| Crystal | Space group | Functional | Remark | E_form [eV per atom] | measured |
|---|---|---|---|---|---|
| Li2CdGeS3Se | Cm | AM05 | doubtful: it includes the strain energy of another functional's geometry | -0.78 | - |
| PbNiRhCd | F-43m | SevenNet-0 (machine-learned potential) | - | 0.00 | - |
| BaO | F-43m | r²SCAN | - | -2.67 | BaO (NaCl type, Fm-3m): formation enthalpy = -2.868 eV/atom (298 K) |
| InAlZn4Sr2Si2 | C2 | OFR2 | - | -0.34 | - |